Computed values

As substituting for Te in ZrSeTe [P-6m2] (25% As) was studied in DFT (PBEsol) (remark: doubtful: the average over energy may be far from the value at the Fermi level itself, and can even change the other way), where its near-Fermi-level density of states (DOS, window half-width ≈ 0.4 eV) equals 0.556 states/eV per atom.
A free-standing 2D crystal of SnCu₃O₄ was studied in PBE+D3(BJ), where its near-Fermi-level density of states (DOS, window half-width ≈ 0.4 eV) equals 0.425 states/eV per atom.
A neutral Sb-on-In antisite defect (SbIn) in SnInAg₅Sb [No. 25] (32-atom supercell) was studied in DFT (PBEsol), where its near-Fermi-level density of states (DOS, window half-width ≈ 0.4 eV) equals 0.341 states/eV per atom.
Within DFT (LDA), TaZrTi₂Ge₄Si₄ [No. 21] is found to have a near-Fermi-level density of states (DOS, window half-width ≈ 0.4 eV) of 0.300 states/eV per atom.
Within TPSS, ordered Hf₁.₅Zr₀.₅VRe₃ [No. 156] is found to have a near-Fermi-level density of states (DOS, window half-width ≈ 0.4 eV) of 0.756 states/eV per atom.
Within DFT (r2SCAN), VZr₃Hf₂N₆ [No. 5] is found to have a near-Fermi-level density of states (DOS, window half-width ≈ 0.4 eV) of 0.370 states/eV per atom.
A Cl atom occupying a S lattice site (ClS) (site 3 of 4) in NbW₂S₄Se₂ [No. 8] (25% Cl-doped) was studied in GFN1-xTB (tight binding) (remark: doubtful: the average over energy may be far from the value at the Fermi level itself, and can even change the other way), where its near-Fermi-level density of states (DOS, window half-width ≈ 0.4 eV) equals 0.032 states/eV per atom.
Within DFT (r2SCAN), Nb₃O₈ [No. 65] (remark: doubtful) is found to have a near-Fermi-level density of states (DOS, window half-width ≈ 0.4 eV) of 0.411 states/eV per atom.